DFT results

- Sc5Cu4Al intermetallic, (101)-oriented film, slab thickness ca. 13 Å, Miller indices {510} in the underlying cubic lattice, Ag substitution at the outermost Cu positions: hybrid DFT (HSE06) (remark: doubtful) E_vac − E_F 3.59 eV
- calcium gold tin nitride Ca4AuSnN2 in Amm2, (110)-oriented surface, d_slab = 7.1 Å: r²SCAN+D3(BJ) E_vac − E_F 3.39 eV
- BaAg4As2 in P42/mnm, (001) surface, 6.4 Å film: DFT-PBEsol E_vac − E_F 3.94 eV
- TiCu2Ga intermetallic in Fm-3m, (110)-oriented surface, d_slab = 4.2 Å: r²SCAN+D3(BJ)-ATM E_vac − E_F 4.38 eV